DFT results

## a-InGaZnO4, O atom (neighbours Ga at 1.81 Å (which has 4 O), In at 2.14 Å (5 O), In at 2.60 Å (6 O); 2.55 Å from the defect) at interstitial H (charge -1; as H on metal; nearest metals Ga at 1.6 Å, In at 2.1 Å, In at 2.7 Å, Zn at 3.3 Å and In at 3.4 Å)
LAK on r2SCAN geometries results
remark: such values missed their lab check; a learned potential made the glass; usually not the lowest form at this charge
quadrupole coupling C_Q of ¹⁷O: 4.13 MHz
field-gradient asymmetry η: 0.80

## In2O3(111) (bixbyite, Ia-3, fluorinated surface, 3.4 F/nm²), reaction In(NH3)* + NH3(g) → In(NH3)2* at a top In atom (originally bonded to 3 O and 3 F), simulation cell with a 1.78 nm² cross-section parallel to the surface
rev-vdW-DF2//r2SCAN+rVV10 results
remark: not checked against measurements; a state may be metastable
reaction energy of the ligand's uptake: 0.87 eV

## gas-phase reaction HfCl4 + H2O → HfCl3(OH) + HCl
ωB97M(2)//PBE0-D3(BJ) results
remark: not checked against measurements
reaction enthalpy at 298 K: 11.0 kJ/mol

## amorphous In-Ga oxide (In:Ga = 1:1), O atom (bonded to 2 In and 1 Ga; 3.91 Å from the defect) at interstitial H (charge -1; as H on metal; nearest metals Ga at 1.5 Å, In at 1.9 Å, In at 3.1 Å, Ga at 3.2 Å and Ga at 3.2 Å)
DFT-r2SCAN results
remark: such values missed their lab check; a learned potential made the glass; usually not the lowest form at this charge
quadrupole coupling C_Q of ¹⁷O: 5.52 MHz
field-gradient asymmetry η: 0.08

## B4 ZnO, cobalt-on-zinc substitution (CoZn), charge +1, spin 2, about Cs symmetry, nucleus: O with 4 Zn at 1.95 to 1.98 Å, 4.96 Å from the atom with the most spin, mean of 6 alike
r2SCAN on HSE06 geometries results
quadrupole coupling eQVzz/h of ¹⁷O: -0.35 MHz
net spin on the atom (in its Voronoi cell): 0.005 electrons

## monoclinic (P21/c) HfO2 with Y on 6.25% and Ti on 3.12% of cation sites and compensating vacancies on 1.56% of O sites, no applied stress, one SQS realization with cell contents Hf29Y2TiO63
r2SCAN+rVV10 results
effective coordination number of Y: 6.7
mean bond length of Y: 2.254 Å
effective coordination number of Hf: 6.6
mean bond length of Hf: 2.124 Å
effective coordination number of Ti: 5.4
mean bond length of Ti: 1.969 Å

## amorphous SiOCN with 11% H (modelled as Si40O40N18C10H14), reaction Si-O + H2 → Si-H + H-O of one molecule with one Si-O bond, at one 1.63 Å bond picked as typical, with the attacked Si bonded to 2 O, 1 N and 1 C, and the leaving O to 2 Si at an angle of 126° to the bond
r2SCAN+rVV10 results
remark: the glass is a bond-switching model
zero-point correction to the energy of the molecule beside the bond before it reacts (relative to the free gas and the empty glass): 0.08 eV

## SiN* dissociation to N* and Si* on the Al/Co-terminated CoAl(110) surface
harmonic transition-state theory on optB88-vdW//rev-vdW-DF2 results
remark: the same calculation in rev-vdW-DF2 missed its lab check on barriers
log10 of the forward rate constant in s⁻¹ (200 °C): 4.9
log10 of the forward rate constant in s⁻¹ (300 °C): 6.2
log10 of the forward rate constant in s⁻¹ (400 °C): 7.2
log10 of the backward rate constant in s⁻¹ (300 °C, per site at unit coverages): 6.0

## the gas-phase dissociative electron attachment e⁻ + Ti(OMe)4 → Ti(OMe)3⁻ + OCH3
ωB97M-V//ωB97X-D3(BJ) results
remark: not checked against measurements
thermochemical threshold energy at 0 K: 3.75 eV

## amorphous phase of In-Ga-Zn-O with 1:3:2 cation stoichiometry, O atom (neighbours Ga at 1.84 Å (which has 4 O), Ga at 1.86 Å (4 O), Zn at 1.99 Å (4 O); 2.53 Å from the defect) at an O vacancy holding one H (charge -1; as H on metal; the missing O was bonded to 3 Ga and 1 Zn; nearest metals Ga at 2.0 Å, Ga at 2.2 Å, Ga at 2.4 Å, Zn at 2.4 Å and Ga at 3.0 Å)
DFT-r2SCAN results
remark: not checked against measurements; a learned potential made the glass; it may ionize in a larger cell; metals trap two of the electrons, and in HSE06 such forms are almost never as stable as charge +1; includes a lasting rearrangement of the glass; without the cell's charged background, about 0.2 eV higher per unit of positive charge; with the core hole its sign may differ
initial-state O 1s binding-energy shift (relative to its element's mean in the defect-free film): 0.48 eV
initial-state O 1s binding-energy shift (relative to the same atom without the defect): 0.63 eV

## reaction MnO2(g) + e⁻ → MnO⁻(g) + O(g)
PBE0-D3(BJ)//ωB97X-D3(BJ) results
remark: not checked against measurements
thermochemical threshold energy at 0 K: 2.68 eV

## diamond cubic Si, sulfur–vacancy pair (SSi–VSi), charge +1, spin 1/2, about Cs symmetry, nucleus: Si with 4 Si at 2.35 to 2.36 Å, 3.83 Å from the atom with the most spin, mean of 2 alike
PBEsol on HSE06 geometries results
remark: the isotropic part lacks core polarization
isotropic ²⁹Si hyperfine coupling a: -24.3 MHz
axial ²⁹Si hyperfine coupling b (A∥ = a + 2b): -4.18 MHz

## m-phase HfO2(010) film between TiN(001) contacts with 7.5 added oxygen atoms per square nanometer, mean line of the regular Ti atoms inside the electrode in a stack
PBEsol ΔSCF on r2SCAN geometries results
remark: one small model of the interface
core-level Ti 2p3/2 binding energy (from the Fermi level, calibrated to one measured line): 455.58 eV

## GeO2 in I4_1/amd
DFT (LDA) results
remark: the same calculation in r2SCAN+rVV10 missed its lab check
static dielectric constant (at 0 K): 10.9

## bare m-ZrO2(-111) with adsorbed HBr, adsorbed without dissociation, 0.75/nm²
r2SCAN+rVV10 results
remark: at best metastable, as a reacted form is lower in r2SCAN+rVV10
shortest bond from adsorbate Br to surface Zr: 3.09 Å
largest change in Br-H bond length on adsorption: 0.006 Å

## amorphous In-Zn oxide (In:Zn = 2:1), O atom (bonded to 4 In; 3.59 Å from the defect) at an O vacancy (charge +2; the missing O was bonded to 3 In; nearest metals In at 2.1 Å, In at 2.6 Å, In at 3.4 Å, In at 3.5 Å and In at 3.5 Å)
HSE06 on r2SCAN geometries results
remark: such values missed their lab check; a learned potential made the glass; the sign means little, as η is near 1
quadrupole coupling C_Q of ¹⁷O: 2.46 MHz

## Mo in Im-3m, solute element Mn at the (110)-oriented free surface, stepped (5 4 -1) surface without reconstruction, 11.5 Å terraces, step edges parallel to [1-11] and decorated with Mn adatoms 8.1 Å apart
DFT-PBEsol results
remark: converged only to about 0.04 eV
change in the work function from the clean surface's: -0.07 eV

## third transition state of HF attack on the silicon nitride model cluster Si(NH2)2F-NHSiH3 in aqueous solution (Si–N cleavage pathway), 6 further explicit waters, etchant at 1 mol/L, associative path; at this point: H transfer
ωB97M-V/SMD//B3LYP-D4 results
Si-N Wiberg bond order (bond to the leaving group): 0.66
intrinsic atomic orbital charge on the central Si: 1.83 e
intrinsic atomic orbital charge on the leaving N: -1.20 e

## HNEtMe adsorbed on TiN(111), with a full layer of NH in the places of the next N, adsorbed without dissociation, 1.08/nm²
vdW-DF2 results
remark: not checked against measurements; an idealized termination
adsorption energy (negative if bound): -0.41 eV

## acid hydrolysis of the B-O bond in B(OH)2-OSi(OH)3 (a borosilicate glass cluster model) with H3O⁺ in aqueous solution, no further explicit waters, etchant at 1 mol/L, associative path
r2SCAN-D4/SMD//B3LYP-D4 results
remark: this method missed its lab check; with so few waters the separated reactants lie too high, so the etchant seems too reactive
Gibbs energy of the reactant complex relative to the separated reactants (25 °C): -15.9 kJ/mol
Gibbs energy of the first transition state relative to the separated reactants (B-O forms, 25 °C): 67.6 kJ/mol
Gibbs energy of the intermediate relative to the separated reactants (adduct, 25 °C): 50.6 kJ/mol
Gibbs energy of the product complex relative to the separated reactants (25 °C): 10.0 kJ/mol

## CH2NH adsorbate on Co(0001)
detailed balance with unit sticking on rev-vdW-DF2 results
remark: this method missed its lab check on binding energies
log10 of the desorption rate constant in s⁻¹ (200 °C): 1.7
log10 of the desorption rate constant in s⁻¹ (300 °C): 4.4
log10 of the desorption rate constant in s⁻¹ (400 °C): 6.3

## fcc Rh, vacancy-assisted diffusion of substitutional chromium on rhodium sites, path: the lowest for long-range travel
DFT-PBEsol results
remark: this method missed its lab check
migration barrier at a hydrostatic volume change of +1.5%: 1.561 eV
migration barrier at -1% strain under uniaxial stress along [100] in the most favourable orientation: 1.607 eV
migration barrier at +1% strain under uniaxial stress along [100] in the most favourable orientation: 1.529 eV

## nitrided GeO2/Ge(001), Ge atom (bonded to 1 H at 1.52 Å and 3 Ge at 2.41 to 2.44 Å; 0.9 Å into the Ge from the interface) in a stack
r2SCAN ΔSCF on HSE06 geometries results
remark: atoms' shifts narrowly missed their lab check; one small model of the interface
core-level Ge 2p binding-energy shift (relative to the mean line inside the Ge): -0.05 eV

## GaAs in F-43m, Mg substituting for Ga at the As core of the Lomer edge dislocation, Burgers vector 1/2⟨110⟩, line along ⟨110⟩, glide plane (001), core structure: 5/7 ring, one defect per 16.0 Å of line
DFT-r2SCAN results
remark: the crystal between the cell's cores is strongly sheared
distance from Mg to its nearest atom (at the core, charge -1): 2.62 Å
Löwdin charge of Mg (at the core, charge -1): 1.40 e
distance of its best site from the core's centre (charge -1): 3.1 Å
excess Voronoi volume of its best site in the clean core (charge -1): 18.9 %